DFT results

Task: estimate the r2SCAN result for BaZnIn [C2/m, No. 12].
Answer: d_min(In–any atom) 2.923 Å